Calculated properties

Calculations on Pt incorporated on the Fe sublattice in FeNi6Ge (P4/mmm, #123) (substitution level 1/4) with DFT-r2SCAN yield a substitution energy E_sub of 0.66 eV.
With PET-OMAD-S (machine-learned potential), we obtain for the Ba2SrWO6(010) surface (C2/m, #12) (slab thickness = 12.0 Å) a surface energy of 0.86 J m-2.
With DFT-HSE06, we obtain for a neutral Te antisite on the S site (site 1 of 2) in a sheet of ordered In2SSe1.5Te0.5 (20 atoms/cell) a height difference Δz between the highest and lowest atoms of 6.928 Å, an average outward displacement of the defect's nearest neighbors of 0.202 Å and a max. displacement of host atoms of 0.491 Å.
With DFT-PBEsol, we obtain for LaPtGe3 (I4mm, #107) an a of 4.494 Å and a lattice constant c of 9.835 Å.
With TPSS, we obtain for Sc2In2Ga3N7 (Cm, #8) (remark: doubtful) a directionally averaged hole effective mass (harmonic mean) of 0.703 m0.
Calculations on CaEuGeAs2 (Cm, #8) with DFT-PBEsol yield a formation energy from the elements of -0.86 eV/atom.
With DFT-r2SCAN, we obtain for TiTaCo2Ni4 (Pmm2, #25) a net magnetic moment μ of 0.31 μ_B/atom.
Calculations on Mg incorporated on the In sublattice in Sc3PtAu2In3 (P31m, #157) (substitution level 1/9) with DFT-PBEsol yield a substitution energy E_sub of 0.38 eV.